- monoclinic ZnMnP2O7 in No. 14: r2SCAN+U vibrational contribution to the free energy at 50 K 89 meV per atom, vibrational contribution to the free energy at 100 K 88 meV per atom, vibrational contribution to the free energy at 200 K 80 meV per atom, vibrational contribution to the free energy at 298 K 66 meV per atom, vibrational contribution to the free energy at 600 K -10 meV per atom, vibrational contribution to the free energy at 1000 K -162 meV per atom
- monoclinic FeB4O7 in No. 11: r2SCAN+U vibrational contribution to the free energy at 50 K 121 meV per atom, vibrational contribution to the free energy at 100 K 121 meV per atom, vibrational contribution to the free energy at 200 K 117 meV per atom, vibrational contribution to the free energy at 298 K 110 meV per atom, vibrational contribution to the free energy at 600 K 63 meV per atom, vibrational contribution to the free energy at 1000 K -46 meV per atom
- rhombohedral BaHf(BO3)2 in No. 167: DFT-r2SCAN vibrational contribution to the free energy at 50 K 92 meV per atom, vibrational contribution to the free energy at 100 K 90 meV per atom, vibrational contribution to the free energy at 200 K 80 meV per atom, vibrational contribution to the free energy at 298 K 63 meV per atom, vibrational contribution to the free energy at 600 K -20 meV per atom, vibrational contribution to the free energy at 1000 K -180 meV per atom
- monoclinic ScWN3 in No. 11: DFT-r2SCAN vibrational contribution to the free energy at 50 K 77 meV per atom, vibrational contribution to the free energy at 100 K 76 meV per atom, vibrational contribution to the free energy at 200 K 68 meV per atom, vibrational contribution to the free energy at 298 K 53 meV per atom, vibrational contribution to the free energy at 600 K -26 meV per atom, vibrational contribution to the free energy at 1000 K -184 meV per atom
- CaY2Te2Se2 in P2/m: r2SCAN+rVV10 vibrational contribution to the free energy at 50 K 23 meV per atom, vibrational contribution to the free energy at 100 K 18 meV per atom, vibrational contribution to the free energy at 200 K -6 meV per atom, vibrational contribution to the free energy at 298 K -41 meV per atom, vibrational contribution to the free energy at 600 K -194 meV per atom, vibrational contribution to the free energy at 1000 K -456 meV per atom
- tetragonal Ag6SiO4(SO4) in No. 141: DFT-r2SCAN vibrational contribution to the free energy at 50 K 64 meV per atom, vibrational contribution to the free energy at 100 K 60 meV per atom, vibrational contribution to the free energy at 200 K 44 meV per atom, vibrational contribution to the free energy at 298 K 20 meV per atom, vibrational contribution to the free energy at 600 K -90 meV per atom, vibrational contribution to the free energy at 1000 K -291 meV per atom
- tetragonal MnSnGeO6 in No. 102: r2SCAN+U vibrational contribution to the free energy at 50 K 78 meV per atom, vibrational contribution to the free energy at 100 K 78 meV per atom, vibrational contribution to the free energy at 200 K 72 meV per atom, vibrational contribution to the free energy at 298 K 60 meV per atom, vibrational contribution to the free energy at 600 K -11 meV per atom, vibrational contribution to the free energy at 1000 K -159 meV per atom
- monoclinic FrK4H5 in No. 12: r2SCAN+rVV10 vibrational contribution to the free energy at 50 K 61 meV per atom, vibrational contribution to the free energy at 100 K 57 meV per atom, vibrational contribution to the free energy at 200 K 39 meV per atom, vibrational contribution to the free energy at 298 K 14 meV per atom, vibrational contribution to the free energy at 600 K -100 meV per atom, vibrational contribution to the free energy at 1000 K -306 meV per atom